Calculated properties

Calculations on conduction electrons in K2TeCl6 (P21/c) with r2SCAN+SOC yield a Seebeck coefficient (1e+18 cm⁻³ doping, 900 K) of -719 uV/K, a Seebeck coefficient (1e+19 cm⁻³ doping, 900 K) of -520 uV/K, a Seebeck coefficient (1e+20 cm⁻³ doping, 900 K) of -323 uV/K and a Seebeck coefficient (1e+21 cm⁻³ doping, 900 K) of -126 uV/K.

With HSE06+SOC, we obtain for conduction electrons in SrHf(BO3)2 (R-3) a Seebeck coefficient (1e+18 cm⁻³ doping, 900 K) of -772 uV/K, a Seebeck coefficient (1e+19 cm⁻³ doping, 900 K) of -574 uV/K, a Seebeck coefficient (1e+20 cm⁻³ doping, 900 K) of -377 uV/K and a Seebeck coefficient (1e+21 cm⁻³ doping, 900 K) of -185 uV/K.

Calculations on conduction electrons in Ba3ThSe7 (Imm2) with r2SCAN+SOC (remark: The undoped crystal's own electrons and holes change the coefficient by 10 μV/K or more up to 10¹⁸ per cm³ at 900 K, and the second set's often at heavier doping and lower temperature too. Those values hang on the gap, and on giving electrons and holes the same relaxation time. r2SCAN usually makes a gap too narrow. HSE06 gives these bands a gap of 1.72 eV) yield a Seebeck coefficient (1e+18 cm⁻³ doping, 900 K) of -623 uV/K, a Seebeck coefficient (1e+19 cm⁻³ doping, 900 K) of -438 uV/K, a Seebeck coefficient (1e+20 cm⁻³ doping, 900 K) of -241 uV/K and a Seebeck coefficient (1e+21 cm⁻³ doping, 900 K) of -49 uV/K.

Calculations on conduction electrons in Sr2AuP (P21/m) with r2SCAN+SOC (remark: The undoped crystal's own electrons and holes change the coefficient by 10 μV/K or more up to 10¹⁸ per cm³ at 900 K, and the second set's often at heavier doping and lower temperature too. Those values hang on the gap, and on giving electrons and holes the same relaxation time. r2SCAN usually makes a gap too narrow. HSE06 gives these bands a gap of 1.18 eV) yield a Seebeck coefficient (1e+18 cm⁻³ doping, 900 K) of -529 uV/K, a Seebeck coefficient (1e+19 cm⁻³ doping, 900 K) of -430 uV/K, a Seebeck coefficient (1e+20 cm⁻³ doping, 900 K) of -243 uV/K and a Seebeck coefficient (1e+21 cm⁻³ doping, 900 K) of -116 uV/K.

Calculations on holes in HfS2 (P63/mmc) with HSE06+SOC yield a Seebeck coefficient (1e+18 cm⁻³ doping, 900 K) of 728 uV/K, a Seebeck coefficient (1e+19 cm⁻³ doping, 900 K) of 530 uV/K, a Seebeck coefficient (1e+20 cm⁻³ doping, 900 K) of 332 uV/K and a Seebeck coefficient (1e+21 cm⁻³ doping, 900 K) of 142 uV/K.

With r2SCAN+SOC, we obtain for conduction electrons in ZnTiTeO6 (P-31c) a Seebeck coefficient (1e+18 cm⁻³ doping, 900 K) of -715 uV/K, a Seebeck coefficient (1e+19 cm⁻³ doping, 900 K) of -517 uV/K, a Seebeck coefficient (1e+20 cm⁻³ doping, 900 K) of -322 uV/K and a Seebeck coefficient (1e+21 cm⁻³ doping, 900 K) of -144 uV/K.

Calculations on conduction electrons in LaYZr2O7 (Imma) with r2SCAN+SOC yield a Seebeck coefficient (1e+18 cm⁻³ doping, 900 K) of -621 uV/K, a Seebeck coefficient (1e+19 cm⁻³ doping, 900 K) of -423 uV/K, a Seebeck coefficient (1e+20 cm⁻³ doping, 900 K) of -232 uV/K and a Seebeck coefficient (1e+21 cm⁻³ doping, 900 K) of -71 uV/K.

Calculations on holes in ordered Hf0.75Ti0.25O2 (I-42m) with HSE06+SOC yield a Seebeck coefficient (1e+18 cm⁻³ doping, 900 K) of 844 uV/K, a Seebeck coefficient (1e+19 cm⁻³ doping, 900 K) of 646 uV/K, a Seebeck coefficient (1e+20 cm⁻³ doping, 900 K) of 448 uV/K and a Seebeck coefficient (1e+21 cm⁻³ doping, 900 K) of 255 uV/K.